{"formula": "LaSc₃H₄I₈", "sg": "Imm2", "xc": "DFT (LDA)", "remark": "doubtful: it includes the strain energy of another functional's geometry", "mixing energy relative to LaHI₂ and ScHI₂ in the P63/mmc structure [meV per atom]": 31.69}